Q: What does r2SCAN meta-GGA give for Ti5AgIn4 (space group P4/mmm)?
A: The DOS near E_F (about ±0.2 eV) is 0.799 states/eV per atom.

In the lab, unstrained MnTe2 (cubic, Pa-3) shows an ordered moment of 5 μB (for Mn, 4.2 K).
Q: What does r2SCAN+rVV10 give for MnTe2 (space group Cmce) (-0.8% biaxial strain in the (001) plane)?
A: The DOS near E_F (about ±0.2 eV) is 0.431 states/eV per atom, the electron spin polarization in an energy window around E_F is 63.14 %, the largest atomic spin magnetic moment is 3.644 μ_B, the elastic strain energy is 0.863 meV atom⁻¹ and the direction-averaged in-plane stress σ_ip (positive for tension) is -0.528 GPa.

Task: estimate the OFR2 result for hexagonal ZrTe₂ (zirconium ditelluride) (space group P6₃mc).
Answer: DOS near E_F (about ±0.2 eV) 0.283 states/eV per atom

Q: What does MS-B86bl give for orthorhombic Ca₄Pt₄AlCd (space group Pmmm) (remark: doubtful)?
A: The DOS near E_F (about ±0.2 eV) is 0.354 states/eV per atom.

Task: estimate the v2-sregTM result for tetragonal FeRhPd₂ (space group P4/mmm) (lattice fixed to that of FeRhNi₂).
Answer: DOS near E_F (about ±0.2 eV) 0.789 states/eV per atom, mean carrier speed at the Fermi energy 3.860 10⁵ m/s, electron spin polarization in an energy window around E_F -4.75 % and largest atomic spin magnetic moment 3.042 μ_B

Task: estimate the rev-vdW-DF2 result for trigonal Ti₂MoSe₂Te₄ (space group P3m1).
Answer: DOS near E_F (about ±0.2 eV) 0.511 states/eV per atom

Q: What does DFT-LDA give for Nb2CS2 (space group R-3m)?
A: The DOS near E_F (about ±0.2 eV) is 0.321 states/eV per atom.

Task: estimate the HSE06 hybrid DFT result for Li3Zn (space group Fm-3m).
Answer: DOS near E_F (about ±0.2 eV) 0.384 states/eV per atom and mean carrier speed at the Fermi energy 8.855 10⁵ m/s

Q: What does DFT (PBEsol) give for L12 Ni₃Sn (+1% biaxial strain parallel to (001), zero out-of-plane strain) (remark: doubtful: the average over energy may be far from the value at the Fermi level itself, and can even change the other way)?
A: The DOS near E_F (about ±0.2 eV) is 0.719 states/eV per atom.

Q: What does DFT (PBEsol) give for Co3Pt (space group I4/mmm)?
A: The DOS near E_F (about ±0.2 eV) is 1.139 states/eV per atom, the electron spin polarization in an energy window around E_F is -69.34 %, the largest atomic spin magnetic moment is 1.742 μ_B and the orbital magnetic moment of the most magnetic element is 0.070 μ_B.

Q: What does PBEsol+SOC give for orthorhombic VFeCoPt (space group Pmmm) (remark: doubtful)?
A: The DOS near E_F (about ±0.2 eV) is 0.606 states/eV per atom, the largest atomic spin magnetic moment is 2.039 μ_B and the largest orbital moment magnitude on any atom is 0.061 μ_B.

Task: estimate the DFT (PBEsol) result for monoclinic BaWAs₃ (space group C2/m).
Answer: DOS near E_F (about ±0.2 eV) 0.425 states/eV per atom